Calculated properties

Calculations on trigonal CdMg7S5Se3 [P3m1] with DFT (r2SCAN) yield a density of 2.899 g/cm³, a mean distance to the nearest neighbour of 2.481 Å, a lattice constant a of 4.100 Å, a lattice constant c of 26.75 Å and a mean distance from the Mg site to its 4 nearest neighbours of 2.507 Å. With DFT-PBEsol, we obtain for monoclinic Pb3SnTe4 [C2/m] (remark: doubtful) a hole mass (harmonic mean over directions) of 0.083 m_e. With HSE12, we obtain for NiPt2Co [P4/mmm] a density of states within about 0.4 eV of the Fermi level of 0.347 states/eV per atom, a spin polarisation near the Fermi level of -48.30 % and a largest spin moment on one atom of 2.456 μB. With TPSS, we obtain for hexagonal InPt [P63/mmc] a volume of 20.5 Å³ per atom.